According to r2SCAN meta-GGA, monoclinic VTi₆S₁₂ in C2/m has a ⟨V_Bader⟩(Ti) of 8.9 Å^3, a ⟨V_Bader⟩(V) of 10.4 Å^3 and a ⟨V_Bader⟩(S) of 24.3 Å^3.
At the r2SCAN meta-GGA level, LaZrNi8B2 in P6/mmm shows a plasma frequency of 3.27 eV, a Fermi velocity vF (rms) of 3.35 ×10⁵ m/s, an interconnect figure of merit ρλ of 16.6 ×10⁻¹⁶ Ω m², a minimum plasma energy ħω_p of 2.56 eV, a Drude plasma energy (maximum over directions) of 4.35 eV and an electrical resistivity times electron mean free path (ρ·λ) for transport along the best axis of 10.4 ×10⁻¹⁶ Ω m².
According to r2SCAN+rVV10, Ba2ScPuS6 in P21/c has an electron effective mass of 9.00 mₑ.
According to r2SCAN meta-GGA, AuSbO4 in Cc has a nearest-neighbour bond length d(Sb–O) of 1.91 angstrom and a nearest-neighbour bond length d(Au–O) of 1.96 angstrom.
At the r2SCAN meta-GGA level, Li2Mg8Ni in C2/m shows a lithium electric field gradient (Vzz) of -0.02 ×10²¹ V/m², a nickel electric field gradient (Vzz) of -1.13 ×10²¹ V/m², a (Vxx − Vyy)/Vzz at the Ni site of 0.67, an absolute value of the nuclear quadrupole coupling constant of nickel of 4.41 MHz and a highest-frequency Ni NQR line of 2.37 MHz.
At the r2SCAN+rVV10 shifted to the HSE06 gap level, cubic HfAg₃RbS₄ in P4̄3m shows an absorption coefficient at 589 nm from direct transitions of 0.00 per μm and an ideal solar cell efficiency for a 0.5 μm thick absorber with direct absorption only of 2.1 %.
At the r2SCAN meta-GGA level, orthorhombic AlNiSc in Pnma (remark: metallic, and in good metals electrons carry most of the heat) shows a Pugh's ratio B/G of 2.79, a longitudinal wave velocity of 6.13 km s⁻¹, a S-wave velocity VS of 3.02 km s⁻¹, a mean sound velocity vm of 3.39 km s⁻¹, a θD of 403 K and a κL,min of 1.1 W/(m K).
According to r2SCAN+rVV10, triclinic C₂₆H₂₂N₄O₁₀Zn₂ in P1̄ has an elastic stiffness constant C45 of 9.5 GPa, an elastic stiffness constant C46 of 1.5 GPa and an elastic stiffness constant C56 of -0.1 GPa.
According to r2SCAN meta-GGA, orthorhombic ZnY₂Se in Cmcm has a real dielectric function ε1(633 nm) of -4.8 and an imaginary part of the dielectric function at 633 nm of 7.9.
At the HSE06 hybrid DFT level, Na2Li2B2O5 in Cmcm shows a calculated minimum direct band gap of 6.26 eV and a bandgap calculated with spin–orbit coupling (SOC) of 6.26 eV.
At the r2SCAN+U level, monoclinic VMnLa₂O₆ in P2₁/c shows an absolute value of the nuclear quadrupole coupling constant of manganese of 11.6 MHz, a highest-frequency Mn NQR line of 3.47 MHz, a vanadium electric field gradient (Vzz) of 7.61 ×10²¹ V/m², a (Vxx − Vyy)/Vzz at the V site of 0.83, an absolute value of the nuclear quadrupole coupling constant of vanadium of 9.57 MHz and a highest-frequency V NQR line of 1.90 MHz.
At the r2SCAN meta-GGA level, LiGa(SO4)2 in C2/m shows a lithium electric field gradient (Vzz) of -0.191 ×10²¹ V/m², a (Vxx − Vyy)/Vzz at the Li site of 0.11, an absolute value of the nuclear quadrupole coupling constant of lithium of 0.185 MHz, a highest-frequency Li NQR line of 0.093 MHz, a gallium electric field gradient (Vzz) of -3.07 ×10²¹ V/m² and a (Vxx − Vyy)/Vzz at the Ga site of 0.43.
At the r2SCAN meta-GGA level, orthorhombic Ga₂ZnPt₂PdZr₃ in Amm2 shows a Bader partial charge averaged over Zr sites of 1.74 e, a Bader partial charge averaged over Pd sites of -1.20 e, a Bader partial charge averaged over Pt sites of -1.96 e, a Bader partial charge averaged over Zn sites of -0.09 e and a Bader partial charge averaged over Ga sites of -0.01 e.
At the r2SCAN meta-GGA level, ErP5O14 in Pnma shows an energy spacing of the two uppermost valence bands of 0.00 eV.
At the r2SCAN meta-GGA level, Ba4ZrN4 in P-1 shows an effective mass of electrons at an angle of 27° to [101̄] of 0.50 mₑ, an electron effective mass at 18° from the b axis of 0.69 mₑ and an effective mass of electrons at an angle of 11° to [11̄1] of 3.7 mₑ.
At the r2SCAN+U level, tetragonal ZrCrCeO₆ in P4₂nm shows an electron effective mass of 6.90 mₑ.